With HSE06-D3(BJ)//r²SCAN+rVV10, we obtain for the etch step H(g) → H (on its neighbour Si), with the surface's Ge-Si parted (the first reaction of H• near the Ge-Si back bond of (*Si)2GeH2; once the site has reacted with 1 H2) on Si0.5Ge0.5(100)-(2×1), with one H on each dimer atom (at a site where one Si atom starts bonded to Si at 2.36, Ge at 2.38, Ge at 2.39, Ge at 2.40 Å, 1.22 nm² cell) (remark: not checked against measurements; one random arrangement of the alloy) a reaction energy referenced to the separated reactants of -0.92 eV.
With optB88-vdW//rev-vdW-DF2, we obtain for the reaction CHNH2* → NH2* + CH* on Mo(110) (remark: not checked against measurements) an energy change of the surface reaction, each species adsorbed on its own of -1.38 eV.